Compound, Symmetry, Case, Theory, Remark, Result
tetragonal TaRhAl2, P4/mmm, -, WC, doubtful: it includes the strain energy of another functional's geometry, formation energy -0.64 eV per atom
orthorhombic SrZnGa2Sn, Imm2, "neutral gallium vacancy (5-fold site), 25-atom cell", PBEsol, -, density of states within about 0.4 eV of the Fermi level 0.333 states/eV per atom